DFT results

As2 Mn1 Y1 (P4/nmm)
functional: DFT (PBE)
formation energy per atom: -0.8 eV atom⁻¹